gaseous HfFCl2 (name: dichlorofluorohafnium) was studied in ωB97M-V//ωB97X-D3(BJ), where its weight of Hf-centered 5d orbitals in the vertical-ionization hole orbital equals 58 %, its weight of Hf-centered 6s orbitals in the vertical-ionization hole orbital equals 34 %, its weight of the vertical-ionisation hole orbital outside the span of the occupied free-atom shells equals 7 % and its root-mean-square radius of the orbital emptied on vertical ionisation equals 1.6 Å.
the aqueous cleavage of the Si-Si bond of SiH(OH)-SiH2 in the ring SiH(OH)(SiH2)3 (a cluster model of amorphous silicon) by HF (3 added explicit waters, c(etchant) = 1 mol/L, along the associative path) was studied in PBE0-D3(BJ)/SMD//B3LYP-D4 (remark: this method missed its lab check), where its overall free-energy barrier ΔG‡ (25 °C, largest climb from the reactants or any earlier minimum) equals 54.9 kJ/mol and its log₁₀(k_TST/s⁻¹) per bond (25 °C, [etchant] = 1 M) equals 3.2.
The reaction O-H* + RuO4 → O-RuO3(OH)* at a full inhibitor layer of butanoic acid (bound by nPrCOOH + OH* → C4H7O2* + H2O; 3.4 per nm²), less one molecule per cell, on amorphous SiO2 with 4.1 OH/nm² (simulation cell cross-section 1.45 nm²) was studied in r2SCAN+rVV10 (remark: one patch of a glass that a learned potential made; the slab has a lower form), where its d(H–O)_TS, shortest of 4 reacting pairs equals 1.06 Å, its longest reacting H–O distance at the TS (of 4) equals 1.42 Å and its reacting Ru–O bond distance at the saddle point equals 2.21 Å.
trigonal Ni2In3 in P-3m1, #164 (relaxed using the r2SCAN functional) was studied in HSE06 + Boltzmann transport with a constant relaxation time (remark: the same calculation in r2SCAN missed its lab check on Hall coefficients for a constant mean free path), where its ordinary Hall effect (OHE) coefficient in a weak a-axis magnetic field at 295 K (negative for electrons) equals 1.94 ×10⁻¹⁰ m³/C, its RH (ordinary, B → 0, B ∥ c, T = 295 K, negative if electron-like) equals 3.41 ×10⁻¹⁰ m³/C and its ordinary RH at 295 K (low-field limit, directional average, negative if electron-like) equals 2.43 ×10⁻¹⁰ m³/C.
Within r²SCAN, Ti incorporated on the Ta sublattice (Ti_Ta) in hexagonal TaSi2 in P6222, #180 is found to have a Ti Bader charge of 1.27 e, a Ti magnetic moment of 0.0 μB, a defect relaxation volume of -1.2 Å³, a closest Ti-Si contact of 2.57 Å and a closest Ti-Ta contact of 3.24 Å.
Within HSE06, interstitial O (O_i) in cubic BN (remark: a lower state may be missing; this method missed its lab check on levels) is found to have a full width at half maximum of the emission band at room temperature for electron capture at charge +1 of 0.72 eV.
Within LC-ωPBE-D3(BJ)/SMD//B3LYP-D4 with no outer waters, the reaction [Pb(H2O)6]²⁺ + CH2N5⁻ ⇌ [Pb(CH2N5)(H2O)4]⁺ + 2 H2O in aqueous solution (ligand, in any protonation state: 5-aminotetrazolate) (remark: the same calculation in ωB97M-V/SMD missed its lab check; the method's mean absolute error on like measurements is 8.8 log units) is found to have a common logarithm of the equilibrium binding constant at 25 °C of 6.9.
Within r²SCAN, an O atom (neighbours Ga at 1.85 Å (which has 4 O), Ga at 1.99 Å (5 O), In at 2.23 Å (6 O), In at 2.47 Å (5 O); 3.33 Å from the defect) at an O vacancy (charge +2; the missing O was bonded to 2 Ga and 1 Zn; nearest metals Zn at 2.3 Å, Ga at 2.5 Å, Ga at 2.7 Å, In at 3.3 Å and Ga at 3.8 Å) in low-density non-crystalline InGaZnO4 (mass density 5.24 g/cm³) (remark: not checked against measurements; a learned potential made the glass; includes a lasting rearrangement of the glass; without the cell's charged background, about 0.2 eV higher per unit of positive charge; with the core hole its sign may differ) is found to have a ΔEB(O 1s, initial state) with respect to the pristine-film O average of -0.08 eV and an initial-state O 1s core-level binding energy shift relative to the same atom in the defect-free structure of -0.70 eV.
Within HSE06, a Ge atom (bonded to 2 Si at 2.40 Å and 2 Ge at 2.44 to 2.45 Å; 8.9 Å into the Si0.5Ge0.5 from the interface) in a stack of SiO2 on relaxed Si0.5Ge0.5(001) (remark: one small model of the interface; the alloy is an ordered stand-in) is found to have a q_Ge (IAO, ground state) of -0.04 e.
gaseous InH2(NH3) (name: amminedihydridoindium) was studied in ωB97X-D3(BJ), where its E_ZPE equals 1.324 eV, its lowest vibrational frequency in the harmonic approximation equals 66 1/cm and its highest normal-mode frequency (harmonic) equals 3635 1/cm.
Within LAK on r2SCAN geometries, a Ga atom (bonded to 4 O; 3.95 Å from the defect) at interstitial H (charge -1; as H on metal; nearest metals In at 1.7 Å, Ga at 2.9 Å, In at 3.0 Å, In at 3.4 Å and In at 3.4 Å) in amorphous multicomponent oxide with In, Ga and Zn cations in a mole ratio of 3:1:2 (remark: such values missed their lab check; a learned potential made the glass; usually not the lowest form at this charge) is found to have a ⁷¹Ga quadrupole coupling C_Q (eQV_zz/h) of -18.4 MHz.
Within r2SCAN+rVV10//rev-vdW-DF2, the surface reaction CH3CH_ads → CH3_ads + CH_ads over W(110) (remark: not checked against measurements) is found to have a reaction energy for separately adsorbed reactants and products of -1.22 eV.